DFT results

formula; symmetry; system; method; defect formation energy E_f (E_F at midgap, most favorable chemical potentials) [eV]; F_i formation energy (E_F at midgap, elemental F reference) [eV]
TiGe₂O₆; P4₂/mnm, No. 136; interstitial F (Fᵢ); the study of a defect (r²SCAN, against HSE06's band edges); 4.06; 1.37